r2SCAN+rVV10 predicts that F-adsorbed Rh(100) (θ = 10.5 F/nm², initially adsorbate-free surface) (1.15 nm² cell) (remark: from a provisional projection; its electronic state is in doubt) has an ICOHP_avg,before of retained Rh–Rh back bonds for surface Rh that ends up bonded to 1 added F of -1.33 eV and a ⟨ICOHP⟩ of intact Rh–Rh backbonds, after modification, surface Rh with 1 added F of -1.27 eV.